First-principles data

Formula & System & Theory & Remark & Result \\
\hline
AlN(0001), with NH2 on three in four of the top Al atoms and NH3 on the rest, after adsorbing 6.0 HF per nm² & 1.00 nm² cell & r²SCAN+rVV10 & from a provisional projection; the polar slab has an unscreened field & initial-state average ICOHP of the back bonds to N left unbroken, for surface Al that gains 1 added F neighbors -5.62 eV; ICOHP_avg,after of retained Al–N back bonds for surface Al coordinated by 1 added F -5.68 eV \\
initially bare cubic TaN(100), after adsorbing 5.2 F per nm² & 0.77 nm² cell & r²SCAN+rVV10 & from a provisional projection; r2SCAN+rVV10's magnetism here may be an artefact; the starting surface has a lower form & initial-state average ICOHP of the back bonds to N left unbroken, for surface Ta that gains 1 added F neighbors -4.08 eV; ICOHP_avg,after of retained Ta–N back bonds for surface Ta coordinated by 1 added F -3.89 eV \\
β-Si3N4(10-10) after exchange of 3.0 N/nm² for Cl at a Cl:N ratio of 3:1, starting from the bare surface & lateral cell area of 1.32 nm² & r²SCAN+rVV10 & a rebuilt layer, which a real surface needn't reach; from a provisional projection; this coverage is unstable against its neighbours, or a lower structure was missed & initial-state average ICOHP of the back bonds to N left unbroken, for surface Si that gains 1 added Cl neighbors -9.72 eV; ICOHP_avg,after of retained Si–N back bonds for surface Si coordinated by 1 added Cl -7.81 eV \\
initially bare TiN(100), after replacing 5.6 N per nm² by 3 Cl each & 0.71 nm² cell & r²SCAN+rVV10 & a rebuilt layer, which a real surface needn't reach; from a provisional projection & initial-state average ICOHP of the back bonds to N left unbroken, for surface Ti that gains 1 added Cl neighbors -3.21 eV; ICOHP_avg,after of retained Ti–N back bonds for surface Ti coordinated by 1 added Cl -3.37 eV \\